DFT results

When C on Si's site next to P on Si's site in alpha-quartz SiO2 (P3221) (charge 0, spin 1/2, about C1 symmetry, nucleus: P with 4 O at 1.45 to 1.58 Å, part of the defect, 4.01 Å from the atom with the most spin) is calculated with PBEsol on HSE06 geometries (remark: this charge is never the stable one), the net spin on the atom (in its Voronoi cell) is 0.000 electrons.